Task: estimate the PET-OMAD-S (machine-learned potential) result for a P atom occupying a Se lattice site in TaPt2S4Se2 (P-3m1, trigonal) (sublattice concentration 1/8) (remark: doubtful: it includes the strain energy of another functional's geometry).
Answer: substitution energy 0.52 eV

Task: estimate the GGA-PBEsol result for a Ga atom occupying a Cd lattice site (next to 6 S) in ordered CdS0.75Te0.25 (R-3m, rhombohedral) (sublattice concentration 1/16).
Answer: substitution energy 0.24 eV

Q: What does optB88-vdW give for a B atom occupying a C lattice site in Si7C (P-1, triclinic) (sublattice concentration 1/4) (remark: doubtful: it includes the strain energy of another functional's geometry)?
A: The substitution energy is -0.71 eV.

Q: What does revPBE give for a Hf atom occupying a Ti lattice site in TiO2 (I4/m, tetragonal) (sublattice concentration 1/12) (remark: doubtful: it includes the strain energy of another functional's geometry)?
A: The substitution energy is -0.94 eV.

Q: What does r²SCAN give for an I atom occupying a Se lattice site in YSe (I4/mmm, tetragonal) (-2.4% biaxial strain in the (001) plane, 1/16 doping) (remark: doubtful: it includes the strain energy of another functional's geometry)?
A: The substitution energy is 3.33 eV.

Task: estimate the PBE+D3 result for an Au atom occupying a Cd lattice site in wurtzite CdS (sublattice concentration 1/18) (remark: doubtful: it includes the strain energy of another functional's geometry).
Answer: substitution energy 2.43 eV

Task: estimate the MACE-MPA-0 (machine-learned potential) result for an As atom occupying a Se lattice site (site 2 of 2) in ordered AlTe0.25Se0.5S0.25 (P3m1, trigonal) (sublattice concentration 1/8) (remark: doubtful: it includes the strain energy of another functional's geometry).
Answer: substitution energy 1.53 eV

Task: estimate the r²SCAN result for a Mg atom occupying a Li lattice site (site 2 of 3) in ordered Li3OCl0.5Br0.5 (P4/mmm, tetragonal) (sublattice concentration 1/18).
Answer: substitution energy 2.54 eV

Q: What does GGA-PBE give for a Zn atom occupying an In lattice site (next to 3 As and 1 Sb) in In2GaAsSb2 (P3m1, trigonal) (sublattice concentration 1/8)?
A: The substitution energy is 0.34 eV.

Q: What does MACE-MPA-0 (machine-learned potential) give for a Si atom occupying a Sb lattice site in pyrargyrite (Ag3SbS3) (R3c, rhombohedral) (sublattice concentration 1/4)?
A: The substitution energy is 0.11 eV.

Task: estimate the MACE-MPA-0 (machine-learned potential) result for a Cd atom occupying an In lattice site (site 2 of 3) in ordered In0.6Al0.4As0.2Sb0.8 (Cm, monoclinic) (sublattice concentration 1/9).
Answer: substitution energy 0.11 eV

Q: What does GGA-PBEsol give for Sn substituting for Al in AlAsN2O (Cc) (1 in 6)?
A: The substitution energy is 5.11 eV.